DFT results

crystal, space group, case, functional, result
Ag2SiSe3, Cc, at 1.5 GPa, PBEsol, ρ 6.083 g/cm^3; avg. NN distance r_NN 2.367 Å; shortest Se–X distance (X in the first shell) 2.241 Å; largest Se–ligand distance in the first coordination shell 3.581 Å; volumetric change -8.308 %
WCo₂Ge₃, "P-4m2, #115", -, r2SCAN, ρ 9.830 g/cm^3; avg. NN distance r_NN 2.414 Å; cell length a 3.963 Å; lattice constant c 5.588 Å; average distance from the Ge site to its 4 nearest neighbors 2.436 Å
CdGa₂ZnBa, "I-4m2, #119", -, r2SCAN, ρ 6.395 g/cm^3; avg. NN distance r_NN 2.840 Å; cell length a 4.603 Å; lattice constant c 11.14 Å
AlCo₂Fe, "P4/mmm, #123", -, PBEsol, ρ 7.497 g/cm^3; avg. NN distance r_NN 2.435 Å; cell length a 3.942 Å; lattice constant c 2.860 Å; average distance from the Al site to its 14 nearest neighbors 2.597 Å
RuPdSi₂, "P4mm, #99", -, r2SCAN, ρ 8.028 g/cm^3; avg. NN distance r_NN 2.446 Å; cell length a 3.212 Å; lattice constant c 5.285 Å; average distance from the Ru site to its 10 nearest neighbors 2.697 Å
AuBiF₆, "Fm-3m, #225", -, PBEsol, ρ 5.363 g/cm^3; avg. NN distance r_NN 2.134 Å; cell length a 8.636 Å; average distance from the Bi site to its 6 nearest neighbors 2.192 Å
MgTi₃Zr₃Hf, "P3m1, #156", -, r2SCAN, ρ 6.210 g/cm^3; avg. NN distance r_NN 2.978 Å; cell length a 6.219 Å; lattice constant c 9.900 Å; average distance from the Mg site to its 12 nearest neighbors 3.097 Å
AuS, "P2₁/c, #14", -, r2SCAN, ρ 9.129 g/cm^3; avg. NN distance r_NN 2.331 Å; cell length a 6.444 Å; b lattice parameter 4.359 Å; lattice constant c 6.487 Å; cell angle beta (conventional cell) 113.9 deg